Computed values

CsNi3Sc12Ge3Te12 (No. 189) by DFT (r2SCAN) -> volumetric mass density 4.94 g/cc, E_hull (compound itself excluded from the hull) 11 meV per atom, energy of cohesion 4.55 eV/atom, DOS at the Fermi level 0.31 per eV per atom